First-principles data

| Formula | Space group | System | Method | Remark | A_iso(⁹⁵Mo) [MHz] | Anisotropic ⁹⁵Mo hyperfine constant b (A∥ = a + 2b) [MHz] |
|---|---|---|---|---|---|---|
| wurtzite AlN | P63mc | point defect Mo_Al, charge -1, spin 2, about C1 symmetry, nucleus: Mo with 4 N at 2.11 to 2.18 Å, part of the defect and with the most spin | DD-PBE0 on HSE06 geometries | transition-metal guests' couplings missed their lab check; the orbital term is left out, and may be large | 53.5 | 8.76 |
| diamond (C) | - | point defect Mo_C, charge 0, spin 1, about Td symmetry, nucleus: Mo with 12 C at 1.86 to 2.59 Å, part of the defect and with the most spin | HSE06 | transition-metal guests' couplings missed their lab check; the orbital term is left out, and may be large | 46.6 | 0.00 |